Simulation summary

Within r²SCAN, Sr$_{2}$BN$_{2}$I in P2$_{1}$/m, no. 11 is found to have a square root of the a-axis mean-square displacement of N at 298 K of 0.120 Å, a root-mean-square displacement of nitrogen atoms along b at 298 K of 0.117 Å, a r.m.s. amplitude of thermal vibration of N along the c-axis at T = 298 K of 0.123 Å, a square root of the a-axis mean-square displacement of I at 298 K of 0.127 Å, a root-mean-square displacement of iodine atoms along b at 298 K of 0.132 Å and a r.m.s. amplitude of thermal vibration of I along the c-axis at T = 298 K of 0.144 Å. Cd2Zn2Te3Se in C2 was studied in HSE06 with spin–orbit coupling, where its intrinsic thermopower at 900 K with a scattering rate proportional to the density of states equals -863 uV/K.